MGGAC run on RhSn2 (I4/mcm) finished: electronic density of states near the Fermi level (within about 0.2 eV) = 0.374 states/eV per atom
HSE06+D3 run on C₁₀H₄Cl₂N₂S (P1̄) finished: electron band mass = 2.92 m0
BEEF-vdW run on Fe₂Co₇Pd₃ (Cm) finished: magnetization M = 1.51 μB/atom
r²SCAN run on CsK2I3 (P-3m1) finished: K0 = 11 GPa